DFT results

formula	symmetry	system	expt.	functional	remark	result
Pt16BiAs	C2/m	-	-	PBEsol	-	volume per atom 15.6 Å³/atom
MgGe6	Cmcm	on the lattice of NaGe6	-	r2SCAN	-	average DOS within approximately ±0.4 eV of the Fermi level 0.300 states/eV per atom
Pb₂Sn₂SSe₃	P3m1, no. 156	-	-	TASK	-	harmonic average of the effective mass of holes over crystal directions 0.506 m_e
GaHf₃N₂	Immm, no. 71	-	-	LDA	-	average DOS within approximately ±0.2 eV of the Fermi level 0.291 states/eV per atom
Ga₂B₄As₃Sb₃	P3m1, no. 156	-	-	PBEsol	-	lowest optical phonon frequency at Γ (imaginary shown as negative) 47.66 cm-1
Pd8TeSe	C2	+1% biaxial strain in the (001) plane	-	PBEsol	-	volume per atom 15.7 Å³/atom
GaCoLaSi	Cmcm, no. 63	-	-	PBEsol+DMFT	-	largest screened d-shell local moment in the paramagnetic phase 0.184 Bohr magnetons; maximum instantaneous local moment of a d shell 1.390 Bohr magnetons; quasiparticle mass renormalisation 1.208
COS (carbonyl sulphide)	R3m, no. 160	-	-	rev-vdW-DF2	-	volume per atom 20.6 Å³/atom
ScTaPt4Ga2	P-6m2	-	-	HSE12s+SOC	-	calculated band gap E_g 0.00 eV
Cu4RuAl5	P4/mmm	-	-	PBEsol	-	bulk modulus B_0 145 GPa
Al2Ga2N2PAs	Pm	-	-	r2SCAN	-	volume per atom 15.6 Å³/atom
AgNiCo	P3m1, no. 156	-	-	SevenNet-0 (machine-learned potential)	-	ΔE_f 0.24 eV atom⁻¹
La₂AgO₃H	Immm, no. 71	-	-	r2SCAN	-	volume per atom 14.6 Å³/atom
Ni₂CrCd₅O₈	P4/mmm, no. 123	in the Mg₅CrNi₂O₈ lattice	-	PBEsol+DMFT	-	calculated band gap E_g 0.67 eV
TiGa₄O₈	C2/m, no. 12	external pressure of 4 GPa	-	PET-OMat-S (machine-learned potential)	-	volume per atom 11.3 Å³/atom
Al₂Mg₂S₃Te₂	P3̄m1, no. 164	-	-	rSCAN	-	harmonic average of the effective mass of holes over crystal directions 0.370 m_e
pyrochlore Ru₂Ca₂O₇	-	-	-	SCAN	doubtful: it includes the strain energy of another functional's geometry	ΔE_f -1.96 eV atom⁻¹
W₂Zr₃	I4/mmm, no. 139	in the Ta₃W₂ lattice	-	PET-MAD-S 1.6 (machine-learned potential)	-	stiffness matrix element C44 40.03 GPa; Poisson's ratio ν_H in the Hill approximation 0.456
Rh₃Pt₃Ti₂	R3̄m, no. 166	in the Ti₂Zn₃Rh₃ lattice	-	r2SCAN	-	mean nearest-neighbour (NN) spacing 2.668 Å; avg. NN distance at the Pt site (12 neighbors) 2.716 Å
Ga₃Pd₂Mg₂	C2/m, no. 12	-	-	PBEsol	-	volume per atom 16.8 Å³/atom
Ba₂In₂O₅ (barium indium oxide)	C2/m, no. 12	-	-	r2SCAN	-	ΔE_f -2.29 eV atom⁻¹
TiGeO₄	I4̄, no. 82	(001) in-plane biaxial strain of -0.75%	-	rigid-ion Morse (force field)	doubtful	E_strained − E_unstrained 0.589 meV atom⁻¹; average in-plane normal stress (+ tensile, − compressive) -0.573 GPa
C30H18	P21/c	at 4 GPa	-	rVV10	doubtful	harmonic average of the effective mass of holes over crystal directions 0.884 m_e
InGeP	R3m, no. 160	-	-	r2SCAN	-	ΔE_f 0.08 eV atom⁻¹
In₂CaTe₄	I422, no. 97	-	-	PBEsol	-	bulk modulus B_0 29 GPa
NaCl-type gallium monophosphide	-	-	GaP (F-43m): bulk modulus 88 GPa (293 K)	HSEsol+SOC	-	bulk modulus B_0 109 GPa
Cs₂TeBr₆ (cesium hexabromotellurate(IV))	Fm3̄m, no. 225	in the Cs₂TeI₆ lattice	-	CHGNet 0.3.0 (machine-learned potential)	-	modulus of rigidity (Hill average) 1.50 GPa; E_VRH 4.17 GPa; stiffness matrix element C11 8.30 GPa; stiffness matrix element C12 5.61 GPa; stiffness matrix element C44 1.61 GPa; Poisson's ratio ν_H in the Hill approximation 0.393
AlIn₅P₅Sb	Pmm2, no. 25	-	-	HSE06	-	calculated minimum direct energy gap 0.975 eV
RhV₃Hf₂	R3̄m, no. 166	-	-	PET-OMAD-S (machine-learned potential)	-	ΔE_f -0.30 eV atom⁻¹
MnCrAs₂	Pmn2₁, no. 31	-	-	PBEsol	-	lowest optical phonon frequency at Γ (imaginary shown as negative) 130.9 cm-1
Ga₄ScLuLa₂	P4/mmm, no. 123	-	-	r2SCAN	-	calculated band gap E_g 0.00 eV
Fe₅Ta₄Ti	P4/mmm, no. 123	(001) in-plane biaxial strain of +2.4%	-	LDA	-	average DOS within approximately ±0.2 eV of the Fermi level 0.898 states/eV per atom; near-E_F spin polarization 63.20 %; largest local magnetic moment (spin contribution) 0.974 Bohr magnetons